First-principles data

At the r²SCAN+U shifted to the HSE06 gap level, Co1 Fe5 O24 P6 (R3) shows a static refractive index n(0) of 1.88, an optical permittivity ε_opt of 3.52, a refractive index at a wavelength of 589 nm of 1.97, a double refraction at long wavelengths of 0.009, an optical anisotropy Δn (589 nm) of 0.008 and a ν_d of 10.
According to r²SCAN+rVV10 shifted to the HSE06 gap, Cl6 K1 Rb1 Th1 (P-31c) has a static refractive index n(0) of 1.59, an optical permittivity ε_opt of 2.52, a refractive index at a wavelength of 589 nm of 1.60, a double refraction at long wavelengths of 0.015, an optical anisotropy Δn (589 nm) of 0.016 and a ν_d of 47.
At the r²SCAN+rVV10 shifted to the HSE06 gap level, C14H10BrF3O4 (P-1) shows a static refractive index n(0) of 1.76, an optical permittivity ε_opt of 3.09, a refractive index at a wavelength of 589 nm of 1.82, a double refraction at long wavelengths of 0.421, an optical anisotropy Δn (589 nm) of 0.522 and a ν_d of 14.
According to r²SCAN shifted to the HSE06 gap, Al2PuCmO6 (Cm) has a static refractive index n(0) of 2.05, an optical permittivity ε_opt of 4.18, a refractive index at a wavelength of 589 nm of 2.09, a double refraction at long wavelengths of 0.042, an optical anisotropy Δn (589 nm) of 0.053 and a ν_d of 25.
At the r²SCAN+U shifted to the HSE06 gap level, In2VF4 (I4/mmm) shows a static refractive index n(0) of 2.05, an optical permittivity ε_opt of 4.20, a refractive index at a wavelength of 589 nm of 2.18, a double refraction at long wavelengths of 0.012, an optical anisotropy Δn (589 nm) of 0.017 and a direct-transition absorption onset at α = 1 × 10⁴ cm⁻¹ of 1.98 eV.
According to r²SCAN shifted to the HSE06 gap, Hf1 O8 P2 Rb2 (P-3) has a static refractive index n(0) of 1.59, an optical permittivity ε_opt of 2.52, a refractive index at a wavelength of 589 nm of 1.60, a double refraction at long wavelengths of 0.004, an optical anisotropy Δn (589 nm) of 0.005 and a ν_d of 60.
At the r²SCAN shifted to the HSE06 gap level, Hg1 Li1 P1 S4 (I-4) shows a static refractive index n(0) of 2.25, an optical permittivity ε_opt of 5.05, a refractive index at a wavelength of 589 nm of 2.36, a double refraction at long wavelengths of 0.058, an optical anisotropy Δn (589 nm) of 0.047 and a ν_d of 14.
According to r²SCAN+rVV10 shifted to the HSE06 gap, Ba1 Se4 Y2 (Cmcm) has a static refractive index n(0) of 2.48, an optical permittivity ε_opt of 6.16, a refractive index at a wavelength of 589 nm of 2.69, a double refraction at long wavelengths of 0.032, an optical anisotropy Δn (589 nm) of 0.052 and a direct-transition absorption onset at α = 1 × 10⁴ cm⁻¹ of 2.47 eV.
According to r²SCAN shifted to the HSE06 gap, Bi2 Hf3 Ni4 Sb2 (I-42m) has a static refractive index n(0) of 4.27, an optical permittivity ε_opt of 18.2, a refractive index at a wavelength of 589 nm of 5.44, a double refraction at long wavelengths of 0.003, an optical anisotropy Δn (589 nm) of 0.015 and a direct-transition absorption onset at α = 1 × 10⁴ cm⁻¹ of 1.33 eV.
At the r²SCAN shifted to the HSE06 gap level, BaNb2O6 (C2/m) shows a static refractive index n(0) of 1.98, an optical permittivity ε_opt of 3.92, a refractive index at a wavelength of 589 nm of 2.02, a double refraction at long wavelengths of 0.128, an optical anisotropy Δn (589 nm) of 0.136 and a ν_d of 33.
At the r²SCAN+U shifted to the HSE06 gap level, F4 Fr1 Nb1 Ni1 O2 (C2) shows a static refractive index n(0) of 1.74, an optical permittivity ε_opt of 3.03, a refractive index at a wavelength of 589 nm of 1.77, a double refraction at long wavelengths of 0.137, an optical anisotropy Δn (589 nm) of 0.158 and a ν_d of 34.
According to r²SCAN+rVV10 shifted to the HSE06 gap, Cs2 Li2 Se1 Te1 (P4mm) has a static refractive index n(0) of 2.09, an optical permittivity ε_opt of 4.36, a refractive index at a wavelength of 589 nm of 2.19, a double refraction at long wavelengths of 0.010, an optical anisotropy Δn (589 nm) of 0.018 and a ν_d of 14.
According to r²SCAN shifted to the HSE06 gap, Gd2 O5 Ti1 (Pnma) has a static refractive index n(0) of 2.01, an optical permittivity ε_opt of 4.05, a refractive index at a wavelength of 589 nm of 2.05, a double refraction at long wavelengths of 0.016, an optical anisotropy Δn (589 nm) of 0.017 and a ν_d of 37.
According to r²SCAN+U shifted to the HSE06 gap, Fe2 O9 Rh1 Sr3 (P-3m1) has a static refractive index n(0) of 3.15, an optical permittivity ε_opt of 9.95, a refractive index at a wavelength of 589 nm of 2.47, a double refraction at long wavelengths of 0.007, an optical anisotropy Δn (589 nm) of 1.001 and a direct-transition absorption onset at α = 1 × 10⁴ cm⁻¹ of 0.87 eV.
According to r²SCAN+rVV10 shifted to the HSE06 gap, KHgCl3 (C2/m) has a static refractive index n(0) of 1.79, an optical permittivity ε_opt of 3.20, a refractive index at a wavelength of 589 nm of 1.83, a double refraction at long wavelengths of 0.146, an optical anisotropy Δn (589 nm) of 0.164 and a ν_d of 25.
According to r²SCAN shifted to the HSE06 gap, triclinic zinc molybdenum oxide has a static refractive index n(0) of 1.98, an optical permittivity ε_opt of 3.90, a refractive index at a wavelength of 589 nm of 2.02, a double refraction at long wavelengths of 0.025, an optical anisotropy Δn (589 nm) of 0.025 and a ν_d of 29.
At the r²SCAN shifted to the HSE06 gap+SOC level, ordered Sr0.75Ca0.25Te (Cmmm) shows a static refractive index n(0) of 2.36, an optical permittivity ε_opt of 5.55, a refractive index at a wavelength of 589 nm of 2.54, a double refraction at long wavelengths of 0.001, an optical anisotropy Δn (589 nm) of 0.001 and a direct-transition absorption onset at α = 1 × 10⁴ cm⁻¹ of 2.95 eV.
At the r²SCAN+rVV10 shifted to the HSE06 gap level, C6H5Cl2NaO4S (P21/c) shows a static refractive index n(0) of 1.72, an optical permittivity ε_opt of 2.95, a refractive index at a wavelength of 589 nm of 1.76, a double refraction at long wavelengths of 0.202, an optical anisotropy Δn (589 nm) of 0.226 and a ν_d of 26.
At the r²SCAN+rVV10 shifted to the HSE06 gap level, C28H29NO5 (P1) shows a static refractive index n(0) of 1.71, an optical permittivity ε_opt of 2.92, a refractive index at a wavelength of 589 nm of 1.74, a double refraction at long wavelengths of 0.140, an optical anisotropy Δn (589 nm) of 0.158 and a ν_d of 28.
At the r²SCAN shifted to the HSE06 gap level, NaRa4Bi3O12 (Im-3m) shows a static refractive index n(0) of 2.13, an optical permittivity ε_opt of 4.56, a refractive index at a wavelength of 589 nm of 2.29, a direct-transition absorption onset at α = 1 × 10⁴ cm⁻¹ of 2.33 eV, a theoretical onset energy in excess of the band gap E_g of 0.39 eV and a direct-transition absorption onset at α = 10 × 10⁴ cm⁻¹ of 3.28 eV.
At the r²SCAN+rVV10 shifted to the HSE06 gap level, Mn(C4H4N2)2(SeCN)2 (C2/m) shows a static refractive index n(0) of 1.87, an optical permittivity ε_opt of 3.50, a refractive index at a wavelength of 589 nm of 1.95, a double refraction at long wavelengths of 0.510, an optical anisotropy Δn (589 nm) of 0.614 and a direct-transition absorption onset at α = 1 × 10⁴ cm⁻¹ of 2.52 eV.
At the r²SCAN shifted to the HSE06 gap level, Sm3NiAlS7 (P63) shows a static refractive index n(0) of 2.46, an optical permittivity ε_opt of 6.03, a refractive index at a wavelength of 589 nm of 2.58, a double refraction at long wavelengths of 0.024, an optical anisotropy Δn (589 nm) of 0.049 and a ν_d of 14.
According to r²SCAN+U shifted to the HSE06 gap, LiNiAmF6 (P-31c) has a static refractive index n(0) of 1.52, an optical permittivity ε_opt of 2.32, a refractive index at a wavelength of 589 nm of 1.53, a double refraction at long wavelengths of 0.014, an optical anisotropy Δn (589 nm) of 0.015 and a ν_d of 71.
At the r²SCAN shifted to the HSE06 gap level, K3 La2 O6 Y1 (C2/m) shows a static refractive index n(0) of 1.82, an optical permittivity ε_opt of 3.33, a refractive index at a wavelength of 589 nm of 1.85, a double refraction at long wavelengths of 0.085, an optical anisotropy Δn (589 nm) of 0.092 and a ν_d of 38.
According to r²SCAN shifted to the HSE06 gap, B1 Mg2 O5 Sc1 (Pbam) has a static refractive index n(0) of 1.75, an optical permittivity ε_opt of 3.06, a refractive index at a wavelength of 589 nm of 1.77, a double refraction at long wavelengths of 0.041, an optical anisotropy Δn (589 nm) of 0.044 and a ν_d of 57.
According to r²SCAN+rVV10 shifted to the HSE06 gap, Ag2 Cl6 Tc1 (R-3) has a static refractive index n(0) of 2.20, an optical permittivity ε_opt of 4.84, a refractive index at a wavelength of 589 nm of 2.38, a double refraction at long wavelengths of 0.054, an optical anisotropy Δn (589 nm) of 0.073 and a direct-transition absorption onset at α = 1 × 10⁴ cm⁻¹ of 2.71 eV.
At the r²SCAN+rVV10 shifted to the HSE06 gap level, O (P42/mnm) shows a static refractive index n(0) of 1.47, an optical permittivity ε_opt of 2.15, a refractive index at a wavelength of 589 nm of 1.49, a double refraction at long wavelengths of 0.052, an optical anisotropy Δn (589 nm) of 0.032 and a ν_d of 27. In experiments on O2 (solid), the refractive index is 1.25 (4 K).
According to r²SCAN+rVV10 shifted to the HSE06 gap, Al2 Li2 Se1 Te3 (C2) has a static refractive index n(0) of 2.36, an optical permittivity ε_opt of 5.58, a refractive index at a wavelength of 589 nm of 2.50, a double refraction at long wavelengths of 0.024, an optical anisotropy Δn (589 nm) of 0.036 and a ν_d of 13.
According to r²SCAN shifted to the HSE06 gap, barium metatitanate (P63/mmc) has a static refractive index n(0) of 2.18, an optical permittivity ε_opt of 4.74, a refractive index at a wavelength of 589 nm of 2.25, a double refraction at long wavelengths of 0.075, an optical anisotropy Δn (589 nm) of 0.086 and a ν_d of 21. When BaTiO3 (P4mm) is measured, the refractive index is 2.4 (average index), the electronic permittivity is 5.4 and the size of the birefringence is 0.07 (single crystal).
According to r²SCAN shifted to the HSE06 gap, Ba2 O8 Pu3 (C2/m) has a static refractive index n(0) of 2.02, an optical permittivity ε_opt of 4.06, a refractive index at a wavelength of 589 nm of 2.13, a double refraction at long wavelengths of 0.261, an optical anisotropy Δn (589 nm) of 0.368 and a direct-transition absorption onset at α = 1 × 10⁴ cm⁻¹ of 2.66 eV.
At the r²SCAN shifted to the HSE06 gap level, MgThN2 (Pnma) shows a static refractive index n(0) of 2.72, an optical permittivity ε_opt of 7.42, a refractive index at a wavelength of 589 nm of 2.98, a double refraction at long wavelengths of 0.082, an optical anisotropy Δn (589 nm) of 0.245 and a direct-transition absorption onset at α = 1 × 10⁴ cm⁻¹ of 2.09 eV.
According to r²SCAN+rVV10 shifted to the HSE06 gap, Cs3 La1 Np2 Se6 (C2/m) has a static refractive index n(0) of 2.34, an optical permittivity ε_opt of 5.48, a refractive index at a wavelength of 589 nm of 2.65, a double refraction at long wavelengths of 0.241, an optical anisotropy Δn (589 nm) of 0.510 and a direct-transition absorption onset at α = 1 × 10⁴ cm⁻¹ of 1.85 eV.